DFT results

- InAl2P3 [Cc, No. 9]: r2SCANh ε(0) 10.1
- Cd2SiO4 [Pnma, No. 62]: HSE06 ε(0) 6.7
- Mn2VO5 [C2/c]: r2SCAN+U, with PBEsol+U's ε∞ ε(0) 16.4
- alpha-SrSiO3: r2SCAN ε(0) 7.2 [observed: static permittivity 7 (approximate value)]
- NbVO4 [P21/c]: r2SCAN+U, with HSE06's ε∞ ε(0) 53.9
- BaErAgS3 [C2/m, No. 12]: r2SCANh ε(0) 15.4
- kesterite-type Cu2ZnSiTe4: r2SCAN+rVV10 ε(0) 12.4
- Zr3SiO8 [I-42m]: r2SCANh ε(0) 20.5
- InV3O8 [P1, No. 1]: r2SCAN+U, with HSE06's ε∞ ε(0) 15.2
- scheelite HfGeO4: r2SCAN ε(0) 16.2
- Sc2In4O9 [P-3c1]: r2SCAN ε(0) 14.1
- Ba4Nb2WO12 [R-3m, No. 166]: r2SCANh ε(0) 42.4
- Ca3Ta2O8 [I41/a]: r2SCAN ε(0) 18.2
- perovskite GdGaO3: r2SCAN, with HSE06's ε∞ ε(0) 20.2
- zircon-type TbCrO4: r2SCAN+U, with HSE06's ε∞ ε(0) 12.9
- Sr3GaN3 [P6_3/m, No. 176]: r2SCAN ε(0) 14.1